DFT results

| crystal | symmetry | system | experiment | theory | remark | result |
|---|---|---|---|---|---|---|
| ilmenite-type LiAsO3 | R-3 | - | - | HSE06 | - | clamped-ion dielectric permittivity ε(∞) 3.19; lowest optical phonon frequency at Γ 209 1/cm; ω_max(Γ) with LO–TO splitting 801 1/cm |
| Ca(BrO₃)₂·H₂O | P2₁/c | - | Ca(BrO3)2(H2O) (phase not stated): density 3.33 g/cm³ | r²SCAN | - | ρ 3.36 g/cc; energy relative to competing phases 82 meV atom⁻¹; E_coh 3.23 eV atom⁻¹ |
| Li₂HgTl | P4/mmm | - | - | G0W0@r²SCAN | - | G0W0 band narrowing at the Fermi level (r2SCAN starting point) 0.00 %; occupied band width W_occ (G0W0 starting from r²SCAN) 9.34 eV; quasiparticle renormalization factor Z at E_F from G₀W₀ on top of r²SCAN 0.751 |
| CuFe₂Nb₃O₁₂ | P1̄ | - | - | r²SCAN+U | - | bulk modulus K 108 GPa |
| AgCuZnSiTe₄ | I4̄ | - | - | r²SCAN+rVV10 | - | bulk modulus K 55 GPa |
| La₂Fe₂S₅ | Cmc2₁ | (0 0 1) surface plane | - | r²SCAN | may be polar | γ_surf 0.75 J/m2 |
| Rh₃Bi₂S₂ | C2/m | - | - | r²SCAN | - | rigidity modulus 28 GPa; Young's modulus of elasticity 75 GPa |
| SrCu₉Zn₂ | I4₁/amd | - | - | PBEsol | - | bulk modulus K 113 GPa |